DFT results

r2SCAN meta-GGA run on Dy2O3 [Ia-3], Fe on Dy's site, on the 8a site with 6 O neighbours at a mean 2.28 Å finished: distance from the Fe atom to its nearest neighbour, O (charge -2) = 1.95 Å, displacement of the Fe atom from the lattice site (charge -2) = 1.01 Å
r2SCAN meta-GGA run on alpha-niobium dioxide, Fe at an interstitial site (remark: this charge state isn't settled) finished: distance from the Fe atom to its nearest neighbour, O (charge +6) = 1.85 Å, distance from the Fe atom to its nearest neighbour, O (charge +3) = 1.98 Å, distance from the Fe atom to its nearest neighbour, O (charge +1) = 1.98 Å
r2SCAN meta-GGA run on PZT 50/50 [R3m, No. 160], Fe substitutional on Zr finished: distance from the Fe atom to its nearest neighbour, O (charge +1) = 1.79 Å, displacement of the Fe atom from the lattice site (charge +1) = 0.19 Å, distance from the Fe atom to its nearest neighbour, O (charge -1) = 1.90 Å, displacement of the Fe atom from the lattice site (charge -1) = 0.16 Å, distance from the Fe atom to its nearest neighbour, O (charge -2) = 1.98 Å, displacement of the Fe atom from the lattice site (charge -2) = 0.10 Å